DFT results

We ran transition-state theory on HSE06-D3(BJ)//r2SCAN+rVV10 on (cyclopentadienyl)tris(dimethylamido)hafnium adsorbed on a full inhibitor layer of trichloro(propyl)silane (bound by Si(nPr)Cl3 + H* → SiC3H7Cl2* + HCl; 2.5 per nm²), less one molecule per cell, on amorphous HfO$_{2}$ film surface with an areal OH density of 6.7/nm² (1.19 nm² cell) (remark: not checked against measurements; one patch of a glass that a learned potential made; with estimated vibrations) and found that its Arrhenius activation energy E$_{a}$,des for desorption of the intact molecule, T = 250 °C is 1.14 eV, its lg(k$_{des}$/s⁻¹), molecular desorption, T = 150 °C is 5.5, its lg(k$_{des}$/s⁻¹), molecular desorption, T = 250 °C is 8.1 and its lg(k$_{des}$/s⁻¹), molecular desorption, T = 350 °C is 9.9.
When tricarbonyl(trimethylenemethane)ruthenium adsorbed on a full inhibitor layer of benzotriazole (bound by benzotriazole → C6H5N3*; 1.9 per nm²) on clean (0001) surface of ruthenium (1.57 nm² cell) is calculated with transition-state theory on optB88-vdW//r2SCAN+rVV10 (remark: not checked against measurements; with estimated vibrations), the Arrhenius activation energy E$_{a}$,des for desorption of the intact molecule, T = 250 °C is 0.77 eV, the lg(k$_{des}$/s⁻¹), molecular desorption, T = 150 °C is 8.4, the lg(k$_{des}$/s⁻¹), molecular desorption, T = 250 °C is 10.2 and the lg(k$_{des}$/s⁻¹), molecular desorption, T = 350 °C is 11.3.
When dimethylbis(methylcyclopentadienyl)hafnium adsorbed on a full inhibitor layer of acetylacetone (enol) (bound by Hacac + NH2* → C5H7O2* + NH3; 3.4 per nm²) on amorphous Si$_{3}$N$_{4}$ with surface densities of 4.3 NH$_{2}$ and 4.3 NH per nm² (1.16 nm² cell) is calculated with transition-state theory on rev-vdW-DF2//r2SCAN+rVV10 (remark: not checked against measurements; one patch of a glass that a learned potential made; the slab has a lower form; with estimated vibrations), the Arrhenius activation energy E$_{a}$,des for desorption of the intact molecule, T = 250 °C is 0.58 eV, the lg(k$_{des}$/s⁻¹), molecular desorption, T = 150 °C is 11.5 and the lg(k$_{des}$/s⁻¹), molecular desorption, T = 250 °C is 12.8.
When bis(ethylbenzene)molybdenum adsorbed on a full inhibitor layer of (dimethylamino)trimethylsilane (bound by SiMe3(NMe2) + H* → SiC3H9* + C2H7N; 2.7 per nm²) on amorphous Al$_{2}$O$_{3}$ film surface with an areal OH density of 7.2/nm² (1.11 nm² cell) is calculated with transition-state theory on HSE06-D3(BJ)//r2SCAN+rVV10 (remark: not checked against measurements; crowded by its periodic images; one patch of a glass that a learned potential made; the slab has a lower form; with estimated vibrations), the Arrhenius activation energy E$_{a}$,des for desorption of the intact molecule, T = 250 °C is 0.80 eV, the lg(k$_{des}$/s⁻¹), molecular desorption, T = 150 °C is 8.8, the lg(k$_{des}$/s⁻¹), molecular desorption, T = 250 °C is 10.7 and the lg(k$_{des}$/s⁻¹), molecular desorption, T = 350 °C is 11.9.
When (cyclopentadienyl)tris(dimethylamido)hafnium adsorbed on a full inhibitor layer of 1,2,4-triazole (bound by triazole + OH* → C2H2N3* + H2O; 3.4 per nm²) on amorphous SiO2 with 4.1 OH per nm² (1.45 nm² cell) is calculated with transition-state theory on optB88-vdW//r2SCAN+rVV10 (remark: not checked against measurements; one patch of a glass that a learned potential made; the slab has a lower form; with estimated vibrations), the Arrhenius activation energy E$_{a}$,des for desorption of the intact molecule, T = 250 °C is 1.03 eV, the lg(k$_{des}$/s⁻¹), molecular desorption, T = 150 °C is 6.8, the lg(k$_{des}$/s⁻¹), molecular desorption, T = 250 °C is 9.1 and the lg(k$_{des}$/s⁻¹), molecular desorption, T = 350 °C is 10.7.
We ran transition-state theory on HSE06-D3(BJ)//r2SCAN+rVV10 on pyridine adsorbed on amorphous MoO$_{3}$ with an OH density of 4.1 nm⁻², as a model of native Mo oxide (1.46 nm² cell) (remark: not checked against measurements; one patch of a glass that a learned potential made) and found that its Arrhenius activation energy E$_{a}$,des for desorption of the intact molecule, T = 250 °C is 0.82 eV, its lg(k$_{des}$/s⁻¹), molecular desorption, T = 150 °C is 7.7, its lg(k$_{des}$/s⁻¹), molecular desorption, T = 250 °C is 9.6, its lg(k$_{des}$/s⁻¹), molecular desorption, T = 350 °C is 10.8 and its lg(k$_{des}$/s⁻¹), molecular desorption, T = 450 °C is 11.7.
We ran transition-state theory on r2SCAN+rVV10 on tricarbonyl(trimethylenemethane)ruthenium adsorbed on a full inhibitor layer of CF3COOH (bound by CF3COOH → C2O2F3* + ½ H2; 6.1 per nm²), less one molecule per cell, on clean (111) surface of copper (1.48 nm² cell) (remark: not checked against measurements; with estimated vibrations) and found that its Arrhenius activation energy E$_{a}$,des for desorption of the intact molecule, T = 250 °C is 0.55 eV, its log10 of the pre-exponential for desorption of the adsorbed molecule without reaction, in s⁻¹, at 250 °C is 17.6, its lg(k$_{des}$/s⁻¹), molecular desorption, T = 150 °C is 10.9, its lg(k$_{des}$/s⁻¹), molecular desorption, T = 250 °C is 12.2 and its lg(k$_{des}$/s⁻¹), molecular desorption, T = 350 °C is 13.1.
We ran transition-state theory on r2SCAN+rVV10 on Mo(CO)6 adsorbed on a full inhibitor layer of benzaldehyde (bound by benzaldehyde → C7H5O* + ½ H2; 2.0 per nm²), less one molecule per cell, on bare W(110) (1.48 nm² cell) (remark: not checked against measurements; the adsorbed molecule has taken so much charge that it has all but reacted; with estimated vibrations) and found that its Arrhenius activation energy E$_{a}$,des for desorption of the intact molecule, T = 250 °C is 5.43 eV, its log10 of the pre-exponential for desorption of the adsorbed molecule without reaction, in s⁻¹, at 250 °C is 19.5, its lg(k$_{des}$/s⁻¹), molecular desorption, T = 150 °C is -45.2, its lg(k$_{des}$/s⁻¹), molecular desorption, T = 250 °C is -32.8 and its lg(k$_{des}$/s⁻¹), molecular desorption, T = 350 °C is -24.4.
We ran transition-state theory on r2SCAN+rVV10 on CF3C2H4SH adsorbed on clean TiN(100) surface (1.16 nm² cell) (remark: not checked against measurements) and found that its Arrhenius activation energy E$_{a}$,des for desorption of the intact molecule, T = 250 °C is 0.89 eV, its log10 of the pre-exponential for desorption of the adsorbed molecule without reaction, in s⁻¹, at 250 °C is 17.8, its lg(k$_{des}$/s⁻¹), molecular desorption, T = 150 °C is 7.1, its lg(k$_{des}$/s⁻¹), molecular desorption, T = 250 °C is 9.2, its lg(k$_{des}$/s⁻¹), molecular desorption, T = 350 °C is 10.5 and its lg(k$_{des}$/s⁻¹), molecular desorption, T = 450 °C is 11.5.
When MoOCl4 adsorbed on 4H-SiC(0001) with each outermost Si atom capped by a single OH (0.98 nm² cell) is calculated with transition-state theory on r2SCAN+rVV10 (remark: not checked against measurements; an electron probably moves on adsorption; on the hexagonally stacked one of this polytype's two terraces), the Arrhenius activation energy E$_{a}$,des for desorption of the intact molecule, T = 250 °C is 0.47 eV, the log10 of the pre-exponential for desorption of the adsorbed molecule without reaction, in s⁻¹, at 250 °C is 16.7, the lg(k$_{des}$/s⁻¹), molecular desorption, T = 150 °C is 11.1, the lg(k$_{des}$/s⁻¹), molecular desorption, T = 250 °C is 12.2 and the lg(k$_{des}$/s⁻¹), molecular desorption, T = 350 °C is 12.9.
We ran transition-state theory on optB88-vdW//r2SCAN+rVV10 on MoCl5 adsorbed on a full inhibitor layer of butanethiol (bound by BuSH + OH* → C4H9S* + H2O; 5.7 per nm²) on wz-CoO(0001) with 5.7 bridging OH nm⁻², as a model of the native oxide on cobalt (1.40 nm² cell) (remark: not checked against measurements; this method nearly closes the oxide's gap; with estimated vibrations) and found that its Arrhenius activation energy E$_{a}$,des for desorption of the intact molecule, T = 400 °C is 0.76 eV, its lg(k$_{des}$/s⁻¹), molecular desorption, T = 250 °C is 9.2, its lg(k$_{des}$/s⁻¹), molecular desorption, T = 400 °C is 10.9 and its lg(k$_{des}$/s⁻¹), molecular desorption, T = 550 °C is 11.9.
When bis(ethylcyclopentadienyl)ruthenium adsorbed on a full inhibitor layer of butanal (bound by butanal + H* → C4H9O*; 3.0 per nm²) on hydroxylated m-ZrO$_{2}$($\bar{1}$11) with 4.5 bridging OH/nm² (1.33 nm² cell) is calculated with transition-state theory on optB88-vdW//r2SCAN+rVV10 (remark: not checked against measurements; with estimated vibrations), the Arrhenius activation energy E$_{a}$,des for desorption of the intact molecule, T = 250 °C is 0.77 eV, the lg(k$_{des}$/s⁻¹), molecular desorption, T = 150 °C is 9.0, the lg(k$_{des}$/s⁻¹), molecular desorption, T = 250 °C is 10.8 and the lg(k$_{des}$/s⁻¹), molecular desorption, T = 350 °C is 12.0.